First-principles data

## perovskite-type CaTiO3 in which hafnium replaces 2 of the titanium atoms in 8 formula units, single quasirandom atomic arrangement, relaxed to σij = 0
DFT (LDA) results
remark: not checked against measurements
energy with respect to 0.75 CaTiO3 + 0.25 CaHfO3 in their perovskite phases: 60.3 meV per formula unit

## t-phase HfO2 (space group P42/nmc), in-plane cell vectors of the polar phase's (011) plane scaled by 0% biaxial strain, own orientation of lowest energy
DFT-PBEsol results
remark: not checked against measurements
mean high-frequency relative permittivity: 5.16

## Hf in place of one Nb atom 4.6 Å below the Nb(110) surface
RPBE on rescaled rev-vdW-DF2 geometries results
remark: the same calculation in rev-vdW-DF2 missed its lab check on pure metals
reaction energy ΔE for host + Hf(s) → Hf-substituted host + Nb(s): 0.26 eV

## Sn substituting for one Ir atom in the first layer of the Ir(111) surface
rev-vdW-DF2 results
vertical position of Sn above the clean surface's outermost atoms: 0.50 Å
off-site displacement of Sn: 0.50 Å
distance between Sn and the closest Ir atom: 2.83 Å
Bader net atomic charge Q(Sn): 0.74 e
maximum relaxation distance of any host atom: 0.05 Å

## amorphous Al2O3 with 7.2 OH per nm², reaction O-H* + RuCpEt(CO)2 → O-Ru(C5H5)(CO)2* + C2H6 (RuCpEt(CO)2 = dicarbonyl(cyclopentadienyl)(ethyl)ruthenium), 1.11 nm² cell, gas at 10 Pa
transition-state theory on optB88-vdW//r2SCAN+rVV10 results
remark: r2SCAN+rVV10 missed its lab check on sticking probabilities; includes a surface proton's move; one patch of a glass that a learned potential made; the saddle may be that of another motion; the slab has a lower form; with estimated vibrations
base-10 logarithm of the per-site net rate in s⁻¹ at 150 °C, assuming no competing reactions: -9.1
base-10 logarithm of the per-site net rate in s⁻¹ at 250 °C, assuming no competing reactions: -7.7
base-10 logarithm of the per-site net rate in s⁻¹ at 350 °C, assuming no competing reactions: -6.7
base-10 logarithm of the per-site net rate in s⁻¹ at 450 °C, assuming no competing reactions: -6.0

## a-WO3 surface (4.1 OH nm⁻²) representing the native oxide of tungsten, reaction Mo(C6H6)2 → Mo(C6H6)* + C6H6, 1.46 nm² supercell, gas pressure 10 Pa
transition-state theory on rev-vdW-DF2//r2SCAN+rVV10 results
remark: this method missed its lab check on sticking probabilities; a lower path may exist; an electron probably moves on adsorption; an upper limit; from a constrained structure, not a true saddle; may be too low, as electrons probably enter the slab's coarsely sampled conduction band; one patch of a glass that a learned potential made; the adsorbed molecule is an ion; with estimated vibrations
Arrhenius Ea of the reaction from the adsorbed state at 250 °C: 1.07 eV
log10[k(250 °C)/s⁻¹] for the adsorbed precursor state reacting: 2.1

## TaCl5 adsorption complex on fully NH-terminated TiN(111), the NH sitting in the following N layer positions, intact molecule, surface coverage 1.08 nm^-2
r2SCAN+rVV10 results
remark: an idealized termination
surface deformation energy: 0.04 eV
adsorbate preparation energy: 0.15 eV
interaction energy between the deformed adsorbate and the deformed surface: -1.23 eV
E_ads,nl (nonlocal dispersion part of the adsorption energy): -0.47 eV
adsorption ΔZPE: 0.00 eV
top harmonic vibrational wavenumber of the adsorbate: 424 cm⁻¹

## bare a-InGaZnO4, surface In atom (bonded to 4 O; 1.1 Å below the surface's top heavy atom)
HSE06 ΔSCF on r2SCAN+rVV10 geometries results
remark: its lab check passed, but had no case like this; one small patch, and a learned potential made the glass
In 3d5/2 BE shift from the substrate signal: -0.20 eV

## gas-phase dissociation In(iPr-fmd)2 → In(iPr-fmd) + iPr-fmd, iPr-fmd: N,N'-diisopropylformamidinato
r2SCAN-D4//ωB97X-D3(BJ) results
remark: not checked against measurements
BDE at 0 K: 1.53 eV

## Ru [P63/mmc, #194], substitutional P dopant
DFT-PBEsol results
remark: not checked against measurements
formation energy above that of the most favorable P site: 0.00 eV

## perovskite-type SrTiO3 in which zirconium replaces 1 of the titanium atoms in 8 formula units, stress-free, space group R3, pseudocubic axes a ≤ b ≤ c
PBEsol on r2SCAN+rVV10 geometries results
remark: not checked against measurements
mean Born dynamical charge of zirconium in the a direction: 6.59 e
average Born effective charge of Zr along the b axis: 6.59 e
average Born effective charge of Zr along the c axis: 6.59 e
mean Born dynamical charge of oxygen in the a direction: -3.06 e
average Born effective charge of O along the b axis: -3.06 e
average Born effective charge of O along the c axis: -3.06 e

## CoAl [Pm-3m, #221], diffusion of interstitial F, at the highest-energy saddle point for 3D diffusion, F coordinated by 2 Al and 3 Co
DFT-r2SCAN results
remark: run without spin, though r2SCAN would give the crystal moments
closest F-Al contact: 1.74 Å
closest F-Co contact: 2.02 Å
separation of the fluorine atom from the closest ideal F-neighboring aluminum lattice site: 1.43 Å
jump length of F: 1.30 Å